Simulation summary

Formula & Symmetry & Theory & Result \\
\hline
Mg$_5$CdPt$_4$Au$_2$ & I4/mmm & PBEsol & electronic DOS in a window of about ±0.4 eV centered on the Fermi energy 0.251 states/eV per atom \\
Au$_3$SnSb$_2$ & Fmmm & r2SCAN-L & electronic DOS in a window of about ±0.4 eV centered on the Fermi energy 0.468 states/eV per atom \\
CrMoSi$_4$C$_6$ & P3m1 & OFR2 & electronic DOS in a window of about ±0.4 eV centered on the Fermi energy 0.239 states/eV per atom; spin polarization near E$_F$ 11.35 %; maximum local spin moment 2.063 Bohr magnetons \\
TaVPd$_2$ & P4mm & r2SCAN+rVV10 & electronic DOS in a window of about ±0.4 eV centered on the Fermi energy 0.798 states/eV per atom; enthalpy of mixing ΔH$_{mix}$ from the P4/nmm end members TaPd and VPd 11.25 meV atom⁻¹ \\
Mn$_2$NiPt$_9$ & P-3m1 & WC & electronic DOS in a window of about ±0.4 eV centered on the Fermi energy 1.090 states/eV per atom; spin polarization near E$_F$ 2.27 %; maximum local spin moment 3.683 Bohr magnetons \\
Sn$_3$Hg$_2$PbS$_6$ & P-31m & HSE06 & electronic DOS in a window of about ±0.4 eV centered on the Fermi energy 0.246 states/eV per atom; ω$_{max}$(Γ) of the simulation cell 304.1 cm^-1 \\
HfSnZrSe$_5$Te & Cm & vdW-DF-cx & electronic DOS in a window of about ±0.4 eV centered on the Fermi energy 0.268 states/eV per atom; enthalpy of mixing ΔH$_{mix}$ from the Cm end members Hf$_2$ZrSe$_5$Te and Sn$_2$ZrSe$_5$Te 16.51 meV atom⁻¹ \\
MoWFe$_8$ & Cmmm & r2SCAN+rVV10 & electronic DOS in a window of about ±0.4 eV centered on the Fermi energy 0.674 states/eV per atom; spin polarization near E$_F$ -3.37 %; maximum local spin moment 2.756 Bohr magnetons; enthalpy of mixing ΔH$_{mix}$ from the I4/mmm end members MoFe$_4$ and WFe$_4$ 0.657 meV atom⁻¹ \\
Zr$_4$Mo$_4$Al$_3$Ga & Amm2 & SOGGA11 & electronic DOS in a window of about ±0.4 eV centered on the Fermi energy 0.577 states/eV per atom \\
Mo$_5$Al & P2/m & HSEsol+SOC & electronic DOS in a window of about ±0.4 eV centered on the Fermi energy 0.661 states/eV per atom \\
Zr4Co4ZnAg & C2/m & SOGGA & electronic DOS in a window of about ±0.4 eV centered on the Fermi energy 0.922 states/eV per atom; enthalpy of mixing ΔH$_{mix}$ from the Immm end members Zr$_2$Co$_2$Ag and Zr$_2$Co$_2$Zn -0.795 meV atom⁻¹ \\
NbPt$_3$ & Pm-3m & r2SCAN+D3(BJ)-ATM & electronic DOS in a window of about ±0.4 eV centered on the Fermi energy 1.096 states/eV per atom \\